DFT results

We ran DD-PBE0 on HSE06 geometries on Hf-site Ir (IrHf) in monoclinic hafnium(IV) oxide (charge 0, spin 1/2, about C1 symmetry) and found that its summed spin population Σρ(Hf) is 0.02 electrons, its summed spin population Σρ(Ir) is 0.74 electrons and its summed spin population Σρ(O) is 0.24 electrons.